Calculated properties

We ran DFT-r2SCAN on a Zn atom (with a share of the trapped electrons; neighbours O at 2.05, 2.13 and 2.17 Å; nearest metal Zn at 2.60 Å; 1.56 Å from the defect) at an O vacancy (charge 0; the missing O was bonded to 4 Zn; nearest metals Zn at 1.5 Å, Zn at 1.6 Å, Zn at 1.7 Å, Zn at 2.9 Å and Zn at 3.2 Å) in amorphous In-Ga-Zn oxide (In:Ga:Zn = 5:1:6) (remark: such values missed their lab check; a learned potential made the glass) and found that its ⁶⁷Zn quadrupole coupling constant (C_Q) is 19.8 MHz and its EFG asymmetry parameter η is 0.25. We ran LAK on r²SCAN geometries on a Zn atom (bonded to 4 O; 2.69 Å from the defect) at interstitial H (charge +1; as a hydroxyl; nearest metals Zn at 2.3 Å, Ga at 2.3 Å, Zn at 2.4 Å, Ga at 2.6 Å and Ga at 2.6 Å) in amorphous GaZnO_x (Ga/Zn = 1/1) (remark: such values missed their lab check; a learned potential made the glass; the sign means little, as η is near 1) and found that its ⁶⁷Zn quadrupole coupling constant (C_Q) is 29.2 MHz. When a Zn atom (bonded to 4 O; 3.58 Å from the defect) at interstitial H (charge -1; as H on metal; nearest metals Zn at 1.6 Å, Ga at 1.9 Å, Ga at 2.9 Å, Ga at 2.9 Å and Ga at 3.0 Å) in amorphous GaZnO_x (Ga/Zn = 2/1) is calculated with LAK on r²SCAN geometries (remark: such values missed their lab check; a learned potential made the glass; usually not the lowest form at this charge), the ⁶⁷Zn quadrupole coupling constant (C_Q) is 33.2 MHz. We ran HSE06 on r²SCAN geometries on a Zn atom (with a share of the trapped electrons; neighbours O at 1.96, 2.06 and 2.15 Å; nearest metal Ga at 2.43 Å; 6.21 Å from the defect) at interstitial H (charge -1; as a hydroxyl; nearest metals Ga at 2.3 Å, Zn at 2.4 Å, Zn at 2.6 Å, Zn at 2.7 Å and Zn at 3.0 Å) in amorphous GaZnO_x (Ga/Zn = 1/2) (remark: such values missed their lab check; a learned potential made the glass; metals trap two of the electrons, and in HSE06 such forms are almost never as stable as charge +1; includes a lasting rearrangement of the glass) and found that its ⁶⁷Zn quadrupole coupling constant (C_Q) is 26.9 MHz and its EFG asymmetry parameter η is 0.55. When a Zn atom (bonded to 4 O; 2.62 Å from the defect) at interstitial H (charge -1; as a hydroxyl; nearest metals Zn at 2.5 Å, Zn at 2.6 Å, In at 2.7 Å, In at 2.8 Å and In at 3.1 Å) in amorphous indium gallium zinc oxide with an atomic ratio of In:Ga:Zn = 1:3:6 is calculated with LAK on r²SCAN geometries (remark: such values missed their lab check; a learned potential made the glass; metals trap two of the electrons, and in HSE06 such forms are almost never as stable as charge +1), the ⁶⁷Zn quadrupole coupling constant (C_Q) is -13.7 MHz. When a Zn atom (bonded to 4 O at 1.88 to 2.10 Å) in amorphous indium gallium zinc oxide with an atomic ratio of In:Ga:Zn = 1:4:1 (melt-quench model no. 3, without defects) is calculated with LAK on r²SCAN geometries (remark: such values missed their lab check; a learned potential made the glass), the ⁶⁷Zn quadrupole coupling constant (C_Q) is 23.9 MHz. When a Zn atom (bonded to 4 O; 3.07 Å from the defect) at interstitial H (charge +1; as a hydroxyl; nearest metals Zn at 2.3 Å, Zn at 2.4 Å, Zn at 2.5 Å, Zn at 2.6 Å and Zn at 3.1 Å) in amorphous In-Zn oxide (In:Zn = 1:5) is calculated with LAK on r²SCAN geometries (remark: such values missed their lab check; a learned potential made the glass), the ⁶⁷Zn quadrupole coupling constant (C_Q) is 10.2 MHz. We ran HSE06 on r²SCAN geometries on a Zn atom (bonded to 4 O; 3.61 Å from the defect) at an O vacancy (charge +2; the missing O was bonded to 1 In and 3 Zn; nearest metals Zn at 2.1 Å, Zn at 2.1 Å, In at 2.5 Å, Zn at 2.8 Å and In at 3.3 Å) in amorphous In-Zn oxide (In:Zn = 1:3) (remark: such values missed their lab check; a learned potential made the glass) and found that its ⁶⁷Zn quadrupole coupling constant (C_Q) is 26.6 MHz. When a Zn atom (neighbours O at 1.97, 2.01 and 2.01 Å; H at 1.65 Å; nearest metal Zn at 2.57 Å; 1.65 Å from the defect) at an O vacancy holding one H (charge +1; as H on metal; the missing O was bonded to 1 In and 2 Zn; nearest metals Zn at 1.7 Å, Zn at 1.7 Å, Zn at 2.8 Å, In at 3.0 Å and In at 3.3 Å) in amorphous indium gallium zinc oxide with an atomic ratio of In:Ga:Zn = 1:1:4 is calculated with DFT-r2SCAN (remark: such values missed their lab check; a learned potential made the glass; includes a lasting rearrangement of the glass), the ⁶⁷Zn quadrupole coupling constant (C_Q) is 19.8 MHz and the EFG asymmetry parameter η is 0.43. We ran LAK on r²SCAN geometries on a Zn atom (bonded to 4 O; 3.44 Å from the defect) at an O vacancy holding one H (charge -1; as H on metal; the missing O was bonded to 1 In, 1 Ga and 2 Zn; nearest metals In at 2.0 Å, Zn at 2.0 Å, Zn at 2.1 Å, Ga at 2.2 Å and Zn at 3.4 Å) in amorphous indium gallium zinc oxide with an atomic ratio of In:Ga:Zn = 1:1:2 (remark: such values missed their lab check; a learned potential made the glass; metals trap two of the electrons, and in HSE06 such forms are almost never as stable as charge +1) and found that its ⁶⁷Zn quadrupole coupling constant (C_Q) is -21.1 MHz. When a Zn atom (bonded to 5 O; 3.93 Å from the defect) at an O vacancy holding one H (charge -1; as H on metal; the missing O was bonded to 3 In and 1 Zn; nearest metals In at 2.0 Å, In at 2.0 Å, Zn at 2.3 Å, In at 2.5 Å and In at 3.7 Å) in amorphous In-Ga-Zn oxide (In:Ga:Zn = 5:1:3) is calculated with DFT-r2SCAN (remark: such values missed their lab check; a learned potential made the glass; it may ionize in a larger cell; metals trap two of the electrons, and in HSE06 such forms are almost never as stable as charge +1), the ⁶⁷Zn quadrupole coupling constant (C_Q) is 16.5 MHz and the EFG asymmetry parameter η is 0.47. When a Zn atom (with a share of the trapped electrons; neighbours O at 1.94, 1.97 and 2.00 Å; nearest metal Ga at 2.51 Å; 1.54 Å from the defect) at an O vacancy (charge 0; the missing O was bonded to 2 In and 1 Ga; nearest metals Zn at 1.5 Å, Ga at 1.8 Å, In at 2.2 Å, In at 2.4 Å and In at 3.7 Å) in amorphous indium gallium zinc oxide with an atomic ratio of In:Ga:Zn = 1:2:1 is calculated with LAK on r²SCAN geometries (remark: such values missed their lab check; a learned potential made the glass), the ⁶⁷Zn quadrupole coupling constant (C_Q) is 12.3 MHz and the EFG asymmetry parameter η is 0.73. When a Zn atom (bonded to 4 O at 1.89 to 2.09 Å) in amorphous InZnO_x (In/Zn = 5/1) (melt-quench model no. 7, without defects) is calculated with LAK on r²SCAN geometries (remark: such values missed their lab check; a learned potential made the glass), the ⁶⁷Zn quadrupole coupling constant (C_Q) is 25.4 MHz. We ran HSE06 on r²SCAN geometries on a Zn atom (bonded to 4 O; 3.67 Å from the defect) (the higher in coupling of 2 such) at an O vacancy (charge +2; the missing O was bonded to 2 Ga and 1 Zn; nearest metals Ga at 1.9 Å, Zn at 2.2 Å, Zn at 3.3 Å, Zn at 3.5 Å and Zn at 3.5 Å) in amorphous GaZnO_x (Ga/Zn = 1/5) (remark: such values missed their lab check; a learned potential made the glass; includes a lasting rearrangement of the glass) and found that its ⁶⁷Zn quadrupole coupling constant (C_Q) is 20.1 MHz. When a Zn atom (bonded to 4 O; 3.81 Å from the defect) (the lower in coupling of 2 such) at an O vacancy (charge 0; the missing O was bonded to 2 Ga and 1 Zn; nearest metals Ga at 1.5 Å, Ga at 1.6 Å, Zn at 1.9 Å, Ga at 3.5 Å and Zn at 3.5 Å) in amorphous In-Ga-Zn oxide (In:Ga:Zn = 1:3:2) is calculated with HSE06 on r²SCAN geometries (remark: such values missed their lab check; a learned potential made the glass), the ⁶⁷Zn quadrupole coupling constant (C_Q) is -27.8 MHz. When a Zn atom (bonded to 4 O; 2.98 Å from the defect) at interstitial H (charge +1; as a hydroxyl; nearest metals In at 2.7 Å, Zn at 2.9 Å, In at 3.0 Å, Zn at 3.0 Å and In at 3.0 Å) in amorphous indium gallium zinc oxide with an atomic ratio of In:Ga:Zn = 2:2:1 is calculated with HSE06 on r²SCAN geometries (remark: such values missed their lab check; a learned potential made the glass; includes a lasting rearrangement of the glass; the sign means little, as η is near 1), the ⁶⁷Zn quadrupole coupling constant (C_Q) is -24.7 MHz. When a Zn atom (bonded to 4 O at 1.91 to 1.99 Å) in amorphous indium gallium zinc oxide with an atomic ratio of In:Ga:Zn = 2:3:1 (melt-quench model no. 4, without defects) is calculated with LAK on r²SCAN geometries (remark: such values missed their lab check; a learned potential made the glass), the ⁶⁷Zn quadrupole coupling constant (C_Q) is 5.0 MHz. When a Zn atom (bonded to 4 O at 1.89 to 2.03 Å) in amorphous indium gallium zinc oxide with an atomic ratio of In:Ga:Zn = 2:1:3 (melt-quench model no. 6, without defects) is calculated with r²SCAN with semicore states (remark: such values missed their lab check; a learned potential made the glass), the ⁶⁷Zn quadrupole coupling constant (C_Q) is 27.9 MHz. We ran LAK on r²SCAN geometries on a Zn atom (bonded to 4 O and 1 H; to 5 O without the defect; 2.14 Å from the defect) at an O vacancy holding one H (charge +1; as H on metal; the missing O was bonded to 2 In and 2 Zn; nearest metals Zn at 2.2 Å, Zn at 2.3 Å, In at 2.3 Å, In at 2.6 Å and In at 3.0 Å) in amorphous InZnO_x (In/Zn = 2/1) (remark: such values missed their lab check; a learned potential made the glass) and found that its ⁶⁷Zn quadrupole coupling constant (C_Q) is 18.9 MHz. We ran HSE06 on r²SCAN geometries on a Zn atom (bonded to 4 O; 3.90 Å from the defect) at an O vacancy with two H 4.1 and 4.2 Å away (charge 0; as two H on metals; the missing O was bonded to 4 In; the metals nearest to the vacant site are In at 2.3 Å, In at 2.6 Å, In at 2.6 Å, In at 2.8 Å and Zn at 3.0 Å) in amorphous InZnO_x (In/Zn = 1/2) (remark: such values missed their lab check; a learned potential made the glass) and found that its ⁶⁷Zn quadrupole coupling constant (C_Q) is 14.7 MHz. We ran DFT-r2SCAN on a Zn atom (bonded to 5 O; 3.88 Å from the defect) at an O vacancy holding one H (charge -1; as H on metal; the missing O was bonded to 3 Ga; nearest metals Ga at 1.6 Å, Ga at 2.1 Å, Ga at 2.2 Å, Zn at 3.2 Å and Ga at 3.6 Å) in amorphous GaZnO_x (Ga/Zn = 5/1) (remark: such values missed their lab check; a learned potential made the glass; metals trap two of the electrons) and found that its ⁶⁷Zn quadrupole coupling constant (C_Q) is -18.1 MHz and its EFG asymmetry parameter η is 0.75. When a Zn atom (bonded to 5 O at 1.92 to 2.23 Å) in amorphous indium gallium zinc oxide with an atomic ratio of In:Ga:Zn = 3:1:1 (melt-quench model no. 7, without defects) is calculated with LAK on r²SCAN geometries (remark: such values missed their lab check; a learned potential made the glass), the ⁶⁷Zn quadrupole coupling constant (C_Q) is -28.2 MHz. When a Zn atom (bonded to 4 O at 1.91 to 2.00 Å) (the lower in coupling of 2 such) in amorphous In-Ga-Zn oxide (In:Ga:Zn = 2:1:2) (defect-free, quenched sample 5) is calculated with r²SCAN with semicore states (remark: such values missed their lab check; a learned potential made the glass), the ⁶⁷Zn quadrupole coupling constant (C_Q) is -18.7 MHz. When a Zn atom (bonded to 4 O at 1.96 to 2.08 Å) in amorphous InZnO_x (In/Zn = 1/1) (melt-quench model no. 5, without defects) is calculated with LAK on r²SCAN geometries (remark: such values missed their lab check; a learned potential made the glass), the ⁶⁷Zn quadrupole coupling constant (C_Q) is -15.9 MHz.